One impact of a neutral 5 eV Cl atom on pristine Mo(110) (normal incidence, aimed 0.1 Å from the topmost Mo atom, impact parameters 0.10 Å to top-layer Mo and 1.47 Å to Mo lying 2.1 Å below the top, slab temperature 0 K, depth measured from the topmost host atom (negative above it)) was studied in r²SCAN molecular dynamics (remark: one trajectory, not a mean), where its distance between the projectile and the closest atom at time 1.3 fs equals 3.52 Å, its distance between the projectile and the closest atom at time 11.2 fs equals 2.88 Å, its distance between the projectile and the closest atom at time 20.5 fs equals 2.23 Å, its distance between the projectile and the closest atom at time 31.4 fs equals 1.68 Å, its distance between the projectile and the closest atom at time 37.1 fs equals 1.82 Å and its distance between the projectile and the closest atom at time 53.1 fs equals 2.92 Å.
One impact of a neutral 35 eV Ar atom on free sheet of graphene (incident along the normal, on a line that passes 1.10 Å from C at the top and 1.11 Å from C at the top, slab at 0 K, depths below the host's highest atom, negative above it) was studied in r²SCAN molecular dynamics (remark: one trajectory, not a mean), where its distance between the projectile and the closest atom at time 1 fs equals 3.40 Å, its distance between the projectile and the closest atom at time 6 fs equals 2.80 Å, its distance between the projectile and the closest atom at time 11.1 fs equals 2.23 Å, its distance between the projectile and the closest atom at time 16.7 fs equals 1.80 Å, its distance between the projectile and the closest atom at time 19.5 fs equals 1.72 Å and its distance between the projectile and the closest atom at time 27.1 fs equals 1.86 Å.
Within r²SCAN molecular dynamics, one impact of a neutral 25 eV H atom on bare (100) face of Si with tilted dimers in p(2×2) periodicity (normal incidence, aimed 0.1 Å from the topmost Si atom, impact parameters 0.10 Å to top-layer Si and 1.82 Å to Si lying 1.4 Å below the top, slab temperature 0 K, depth measured from the topmost host atom (negative above it)) (remark: the pseudopotentials make the closest collision's repulsion too low; one trajectory, not a mean) is found to have a distance between the projectile and the closest atom at time 5.4 fs of 1.47 Å, a distance between the projectile and the closest atom at time 6.4 fs of 2.15 Å and a distance between the projectile and the closest atom at time 7.3 fs of 2.82 Å.
Within r²SCAN molecular dynamics, one impact of a neutral 25 eV Ar atom on bare m-HfO₂(1̄11) surface (incident at 90° to the surface plane, undeflected path 0.83 Å from O and 1.46 Å from Hf, respectively 1.0 and 1.5 Å beneath the highest host atom, depth positive below that atom, target temperature 0 K) (remark: one trajectory, not a mean) is found to have a distance between the projectile and the closest atom at time 37.7 fs of 1.81 Å, a distance between the projectile and the closest atom at time 53.6 fs of 1.97 Å, a distance between the projectile and the closest atom at time 78.8 fs of 2.65 Å, a distance between the projectile and the closest atom at time 102.8 fs of 3.15 Å, a distance between the projectile and the closest atom at time 144.8 fs of 3.34 Å and a distance between the projectile and the closest atom at time 165.8 fs of 3.69 Å.